{"compound": "2H-BaNiO3", "space_group": "P63/mmc", "system": "Cd substituting for Ni, 1 in 6", "method": "r2SCAN+rVV10", "substitution energy [eV]": 3.58}
{"compound": "FeIr3Ga2", "space_group": "P4/mmm", "system": "(101) surface, 8.5 Å film", "method": "optB88-vdW", "net magnetic moment [μB/atom]": 0.63}
{"compound": "D03-ordered AlFe3", "system": "Ga atom occupying an Al lattice site, 1 out of 8", "method": "DFT-PBEsol", "substitution energy [eV]": 0.27}
{"compound": "HfMoZnZr", "space_group": "No. 216", "system": "neutral Hf vacancy defect, 32-atom supercell", "method": "DFT-HSE06", "density of states within about 0.4 eV of the Fermi level [states/eV per atom]": 0.636}
{"compound": "BaPt3", "space_group": "No. 166", "system": "La atom occupying a Ba lattice site, 1 out of 8", "method": "DFT-r2SCAN", "substitution energy [eV]": -0.41}
{"compound": "Al2AsIn3N4", "space_group": "No. 8", "method": "DFT-r2SCAN", "lattice constant a [Å]": 6.104, "lattice constant b [Å]": 3.519, "lattice constant c [Å]": 14.73, "density [g/cm³]": 5.608, "mean distance to the nearest neighbour [Å]": 2.048, "mean distance from N to its nearest neighbour [Å]": 1.988}
{"compound": "CrKO6Os(11-20) surface", "space_group": "No. 149", "system": "thickness t = 5.1 Å", "method": "DFT-r2SCAN", "remark": "not the ground state", "surface energy [J/m2]": -0.02}
{"compound": "Y9ZrIn6", "space_group": "P-1", "system": "close pair", "method": "r2SCAN+SOC", "density of states within about 0.4 eV of the Fermi level [states/eV per atom]": 0.755}